First-principles data

| formula | case | method | remark | (+2/+1) charge transition level above the a-La<sub>2</sub>O<sub>3</sub> VBM [eV] |
|---|---|---|---|---|
| oxygen vacancy near the a-La<sub>2</sub>O<sub>3</sub>/a-SiO<sub>2</sub> interface | 3.3 Å into the amorphous SiO2 from interface 2, at a site bonded to 2 Si | HISS | one site in one model; a metastable level in HSE06; a nearby site is lower; a lower state of another sort isn't counted; the same calculation in HSE06 missed its lab check | 2.08 |